Compound  Space group  Functional  Result
pyrochlore Pt<sub>2</sub>In<sub>2</sub>O<sub>7</sub>  -  r²SCAN  pressure coefficient of the band gap dE_g/dP 36.3 meV/GPa; calculated volumetric deformation potential of the energy gap -8.06 eV; calculated volume deformation potential of the minimum direct band gap -8.19 eV; bulk modulus B 222 GPa
Pd<sub>2</sub>ZrSe<sub>3</sub>  P2<sub>1</sub>/m, No. 11  r2SCAN+rVV10  calculated band gap 0.00 eV
NH<sub>4</sub>I<sub>3</sub>  Pnma, No. 62  r2SCAN+rVV10  a-axis hole mass m<sub>h</sub>,a 2.6 m₀; b-axis hole effective mass 4.0 m₀; hole effective mass along c 4.6 m₀
YP<sub>5</sub>O<sub>14</sub>  P1, No. 1  r²SCAN  electron effective mass at 8° from [1−11] 0.55 m₀; effective mass of electrons in the plane perpendicular to that direction 0.57 m₀